| Crystal | Space group | Case | Method | Remark | Result |
|---|---|---|---|---|---|
| ScCuOS(100) | #129 | thickness t = 10.8 Å | HSE06 hybrid DFT | doubtful: the cells may differ in a second way, such as a distortion that only some of them made, so their differences needn't come from the stated change | ionization potential 4.7 eV |
| Rb₂MnCl₄ | #139 | bromine at the chlorine position (BrCl) (next to 1 Mn), 1/16 substitution | HSE06 hybrid DFT | - | lattice constant a 5.087 Å; lattice constant c 16.40 Å; mean distance from the doped site to its nearest neighbour 2.706 Å; change in volume per atom 0.829 % |
| NbPt₂ | #71 | lead at the niobium position (PbNb), 1/9 substitution | HSE06 hybrid DFT | - | density of states within about 0.4 eV of the Fermi level 0.465 states/eV per atom |
| CdZn₂S₂Se | #160 | - | r2SCAN meta-GGA | - | calculated widest gap near the Fermi level 1.233 eV; calculated gap between filled and empty levels 1.233 eV |
| Sc2GaSn3 | - | (001) film, about 8 Å thick (on the ordered crystal's own axes) | DFT-LDA | doubtful | density of states within about 0.2 eV of the Fermi level 0.782 states/eV per atom |
| ZrAuGa(112̄0) | #186 | thickness t = 6.5 Å | optPBE-vdW | doubtful: it includes the strain energy of another functional's geometry | surface energy 1.6 J/m2 |
| MgCu₂SiS₄ | #31 | tantalum at the magnesium position (TaMg), 1/4 substitution | r2SCAN meta-GGA | - | net spin moment of the cell 1 μB; largest spin moment on one atom 0.548 μB |
| Li₅CuO₄ | #2 | - | DFT (PBEsol) | doubtful | electron effective mass 1.40 m_e |
| face-centered cubic Ac | - | - | MACE-MPA-0 (machine-learned potential) | - | longitudinal speed of sound in a polycrystal 2.667 km/s; transverse speed of sound in a polycrystal 1.555 km/s; elastic Debye temperature 144.2 K |
| 1T-TiTe2 | P-3m1 | Bi substituting for Ti, 1 in 9 | r2SCAN+D3(BJ)-ATM | - | density of states within about 0.4 eV of the Fermi level 0.418 states/eV per atom |
| Zr4NiZn3 | P4/mmm | (110) surface, 9.2 Å film | r2SCAN meta-GGA | - | surface energy 1.7 J/m2 |
| ordered ScZrFeSi₁.₅Ge₀.₅ | #8 | - | r2SCAN+rVV10 | - | volume 16 Å³/atom |
| Sr2SnF8 | C2/m | Nb substituting for Sn, 1 in 4 | DFT (PBEsol) | - | substitution energy -2.3 eV |
| TeBr₄ | #2 | neutral interstitial lithium atom (Liᵢ), Br-rich environment, 30 atoms per supercell | DFT-LDA | doubtful: it includes the strain energy of another functional's geometry | formation energy -2.4 eV |
| orthorhombic LaTaO₄ | - | tellurium at the tantalum position (TeTa), 1/4 substitution | r2SCAN meta-GGA | doubtful: two programs disagree under PBEsol | substitution energy 8.3 eV |
| ZrAu₂Al₂ | - | thin (100)-oriented layer, ca. 8 Å thick, outermost aluminum exchanged for tin | HSE06 hybrid DFT | - | work function 4.7 eV |
| ordered In₀.₅Al₀.₅Sb | #160 | neutral indium-on-aluminum antisite defect (InAl) (site 1 of 2), calculated in a cell of 32 atoms | r2SCAN meta-GGA | - | calculated widest gap near the Fermi level 0.771 eV; calculated gap between filled and empty levels 0.771 eV |
| V12RuGe3 | Pmmm | neutral V-on-Ge antisite (site 1 of 2), 32-atom cell, from the pure elements | SevenNet-0 (machine-learned potential) | - | formation energy 1.4 eV |
| BaP₂O₄H₄ | #68 | - | DD-RSH-CAM | - | calculated widest gap near the Fermi level 8.913 eV; calculated gap between filled and empty levels 8.913 eV |
| HfWRuC | P-6m2 | neutral Ru vacancy (next to 6 Hf and 6 Ru), 32-atom cell | HSE06 hybrid DFT | - | density of states within about 0.4 eV of the Fermi level 0.425 states/eV per atom |
| Pt₄Ag₅(110) | #139 | thickness t = 12.0 Å | r2SCAN+SOC | - | work function 5.3 eV |
| MgNi6Ge6 | P6/mmm | (10-11) surface, 7.6 Å film | DFT-LDA | doubtful: it includes the strain energy of another functional's geometry | surface energy 1.4 J/m2 |
| NbNi | #129 | - | r2SCAN meta-GGA | - | lattice constant a 3.156 Å; lattice constant c 5.775 Å; density 8.752 g/cm³; mean distance to the nearest neighbour 2.577 Å; mean distance from Nb to its 14 nearest neighbours 2.880 Å |
| Ag2In5Sn | Cm | (010) surface, 4.8 Å film | optPBE-vdW | - | calculated band gap 0.0 eV |